First-principles data

1. In5AlAsP5 (R3): PET-OMAD-S (machine-learned potential) volume 24.9 Å³ per atom
2. SrRuGe$_{3}$ (#107), (1 0 0) slab, 6.6 Å film: HSE06 (remark: doubtful: it includes the strain energy of another functional's geometry) surface energy 0.94 J/m²
3. SrGe, (001) film, about 10 Å thick, with Ba for the outermost Sr: PBEsol work function 2.55 eV
4. PbSn2S3 (P-3m1), (11-20) surface, 4.1 Å film: TASK electron affinity 2.55 eV
5. TaMoCo4 (C2/m), neutral Ta-on-Co antisite (site 3 of 3), 36-atom cell, from the pure elements: r2SCAN+rVV10 (remark: doubtful: it includes the strain energy of another functional's geometry) formation energy 0.12 eV
6. TiGa$_{6}$AlAs$_{8}$ (#1), far pair: HSE06 (remark: doubtful) calculated widest gap near the Fermi level 0.357 eV
7. ordered Ge$_{0.125}$Si$_{0.875}$ (#166), under +0.8% of biaxial strain in the (0001) plane ({111} on the underlying cubic axes): PBEsol density of states within about 0.4 eV of the Fermi level 0.482 states/eV per atom
8. In$_{4}$As$_{3}$PS$_{8}$Se$_{8}$ (#5): PET-OMat-S+D3(BJ) (machine-learned potential) volume 26.2 Å³ per atom
9. Sr$_{3}$Fe$_{2}$O$_{4}$Cl$_{2}$ (#139), neutral iron vacancy defect (VFe), 33-atom cell, from the pure elements: LDA (remark: doubtful: it includes the strain energy of another functional's geometry) formation energy -0.09 eV
10. Zn4SSePoTe (I-4, No. 82): LDA formation energy -0.33 eV per atom
11. CoNiAl$_{6}$ (#160), (11-20) slab, 6.9 Å film: r²SCAN mean distance to the nearest neighbour 2.567 Å, distance between the film's outermost nuclei 5.554 Å, shortest distance between two atoms 2.301 Å
12. Cd$_{3}$ZnS$_{2}$Te$_{2}$ (#6), neutral cadmium vacancy defect (VCd) (site 1 of 3), 32-atom cell, from the pure elements: LDA (remark: doubtful: it includes the strain energy of another functional's geometry) formation energy 3.20 eV
13. ordered Mg$_{0.5}$Zn$_{1.5}$Y (#164), strontium dopant on an yttrium site (SrY) (site 3 of 3), 1 in 12: r²SCAN substitution energy 0.90 eV
14. LaZrGe (#129), neutral germanium vacancy defect (VGe), 24-atom cell, from the pure elements: PBEsol formation energy 3.26 eV
15. MgCuSi (P31m), Sn substituting for Si (next to 6 Cu and 3 Mg), 1 in 9: r²SCAN lattice constant a 6.296 Å, lattice constant c 4.066 Å, mean distance from the doped site to its 9 nearest neighbours 2.757 Å, change in volume per atom 2.793 %
16. GaAl$_{2}$As$_{2}$Sb (#1), zinc dopant on a gallium site (ZnGa) (next to 3 As and 1 Sb), 1 in 4: r2SCAN+SOC calculated widest gap near the Fermi level 0.592 eV, calculated gap between filled and empty levels 0.000 eV